Simulation summary

Calculations on Br-doped CdTe (F-43m, 9.0×10²⁰ cm⁻³, 6.25% of Te sites substituted) (periodic neutral dopants, pristine r2SCAN+rVV10 cell) with DFT-r2SCAN (remark: not checked against measurements; rough, as the carriers share unlike valleys) yield a mean Δa/a0 (free cell) of 0.260 %, a fractional lattice constant change divided by dopant number density of 2.88 Å3 and a calculated bandgap variation arising from impurity-induced lattice strain alone of -0.025 eV.
With DFT-r2SCAN, we obtain for C-doped AlSb (F-43m, 6.25% of Sb sites substituted, 1.1×10²¹ cm⁻³) (periodic neutral dopants, pristine r2SCAN+rVV10 cell) (remark: not checked against measurements) a mean Δa/a0 (free cell) of -1.762 %, a fractional lattice constant change divided by dopant number density of -16.46 Å3 and a calculated bandgap variation arising from impurity-induced lattice strain alone of -0.073 eV.
With r²SCAN+rVV10, we obtain for 2H-MoS2 (P63/mmc) with Zr on 2% of the Mo sites (3.7×10²⁰ cm⁻³) (bulk layered crystal, periodic array of neutral dopants, at the undoped r2SCAN+rVV10 lattice) (remark: not checked against measurements) a mean Δa/a0 (free cell) of 0.021 %, a Δc/c upon cell relaxation of -0.648 %, a basal-plane strain upon cell relaxation of 0.355 %, a fractional lattice constant change divided by dopant number density of 0.56 Å3 and a calculated bandgap variation arising from impurity-induced lattice strain alone of -0.041 eV.
Calculations on MgZnO2 (Pmc2₁) with 12.5% Nb substitution for Mg (2.6×10²¹ cm⁻³) (ordered alloy, periodic dopants in charge state q = 0, undoped lattice parameters from r2SCAN) with DFT-r2SCAN (remark: not checked against measurements) yield a mean Δa/a0 (free cell) of 0.845 %, a free-cell lattice strain along a of 1.633 %, a relaxed-cell strain along b of 1.358 %, a Δc/c upon cell relaxation of -0.454 %, a fractional lattice constant change divided by dopant number density of 3.19 Å3 and a calculated bandgap variation arising from impurity-induced lattice strain alone of -0.052 eV.
With DFT-r2SCAN, we obtain for S-doped GaSb (F-43m, 5.5×10²⁰ cm⁻³, 3.12% of Sb sites substituted) (periodic neutral dopants, pristine r2SCAN+rVV10 cell) (remark: rough, as the carriers share unlike valleys) a mean Δa/a0 (free cell) of -0.136 % and a fractional lattice constant change divided by dopant number density of -2.47 Å3.